Simulation summary

Sn3PtS7Se (space group Cm), In_Sn (next to 6 S), 1 in 6; r²SCAN; substitution energy 0.62 eV
strontium tin telluride SrSn2Te3 (space group C2/m), P_Te (site 1 of 2), 1 in 15; HSE06; substitution energy 1.62 eV
BaRhSbO6 (space group P312), Os_Rh, 1 in 6; r²SCAN; substitution energy -1.80 eV
rubidium potassium palladium bromide RbKPdBr4 (space group Pmmm), I_Br, 1 in 16; r²SCAN+SOC; substitution energy 0.46 eV
zirconium cobalt silicide Zr2Co3Si5 (space group C2/c), Ge_Si (site 1 of 3), 1 in 20; HSE06; substitution energy 0.70 eV
ordered In0.4Al0.6As0.6Sb0.4 (space group Imm2), P_Sb (next to 4 Al), 1 in 10; r²SCAN; substitution energy -0.79 eV
V2MoMn intermetallic (space group P4/mmm), Re_Mn, 1 in 8; PET-OMat-S (machine-learned potential); substitution energy -0.37 eV
ordered Ta0.5Nb0.5Mo2P3 (space group P-6m2), As_P (next to 3 Mo and 3 Ta), 1 in 18; HSE06; substitution energy 0.89 eV
CdHg2Se2Te (space group Cm), Sb substituting for Te, 1 in 6; HSE06; substitution energy 1.81 eV
strontium gallium oxide SrGa4O7 (space group C2/c), Sc_Ga (site 2 of 2), 1 in 8; revTPSS (remark: doubtful: it includes the strain energy of another functional's geometry); substitution energy -3.32 eV
Mn2Ge (space group P63/mmc), Zn substituting for Ge, 1 in 12; r²SCAN+rVV10; substitution energy 0.42 eV
Zr3IrGa5 intermetallic (space group P31m), Sn_Ga (12-fold site), 1 in 15; HSE06; substitution energy 1.02 eV
chalcopyrite CuGaTe2 (space group I-42d), Pd substituting for Ga, 1 in 10; TM (remark: doubtful: it includes the strain energy of another functional's geometry); substitution energy 1.16 eV
zirconium aluminum carbide Zr5AlC2 (space group P-6m2), Zn_Al, 1 in 4; r²SCAN; substitution energy 0.67 eV
Hf2Pd9Sn intermetallic (space group P4/mmm), Zr_Hf, 1 in 4; HSE06; substitution energy 0.18 eV
alpha′-Ag3In, Pt_In, 1 in 8; SG4 (remark: doubtful); substitution energy 0.22 eV
TiRuP (space group P31m), S substituting for P (next to 6 Ru and 3 Ti), 1 in 9; PBEsol; substitution energy 0.91 eV
ordered VCl1.5Br1.5 (space group P-62m), Mg_V, 1 in 6; BEEF-vdW (remark: doubtful: it includes the strain energy of another functional's geometry); substitution energy -0.88 eV
mercury tungsten oxide HgWO4 (space group C2/c), F_O (4-fold site), 1 in 16; r²SCAN; substitution energy 0.30 eV
neptunium palladium silicide NpPd2Si2 (space group I4/mmm), Ge_Si, 1 in 10; PET-OMat-S (machine-learned potential) (remark: not the ground state); substitution energy 0.45 eV
tetradymite-type Bi2Te2Se, Re_Bi, 1 in 14; mBEEF (remark: doubtful: it includes the strain energy of another functional's geometry); substitution energy 2.55 eV
La2PdAl2 intermetallic (space group C2/m), Ni_Al (4-fold site), 1 in 12; HSE06; substitution energy 0.74 eV
molybdenum oxide MoO2 (space group Fm-3m), P_O, 1 in 32; vdW-DF2 (remark: doubtful: it includes the strain energy of another functional's geometry); substitution energy 6.32 eV
Pd, W_Pd, 1 in 27; HSE06; substitution energy -2.07 eV
Pt3S2Se2Te2 (space group P3m1), As_Se (site 1 of 2), 1 in 8; PET-MAD-S 1.6 (machine-learned potential) (remark: doubtful: it includes the strain energy of another functional's geometry); substitution energy 0.39 eV
platinum telluride PtTe (space group R-3m), Zr_Pt, 1 in 14; optB88-vdW (remark: doubtful: it includes the strain energy of another functional's geometry); substitution energy -0.98 eV
zirconium gallium nitride Zr3GaN (space group Cmcm), H_N, 1 in 6; MACE-MPA-0 (machine-learned potential); substitution energy 3.23 eV
lanthanum lutetium tantalum oxide LaLu2TaO7 (space group Cmcm), Ti_Ta, 1 in 4; r²SCAN+D3(BJ); substitution energy 2.22 eV
h-TiAl2, Pt_Al (site 1 of 3), 1 in 24; r²SCAN; substitution energy -1.47 eV
Tl2BiAsTe4 (space group P2/m), Ge_As, 1 in 4; r²SCAN+SOC (remark: doubtful: it includes the strain energy of another functional's geometry); substitution energy -0.06 eV
MgTiNi4 intermetallic (space group F-43m), Co_Ni, 1 in 16; optB88-vdW (remark: doubtful: it includes the strain energy of another functional's geometry); substitution energy 0.22 eV
Zr7C2N5 (space group P-1), S_N (site 1 of 3), 1 in 10; HSE06; substitution energy 1.85 eV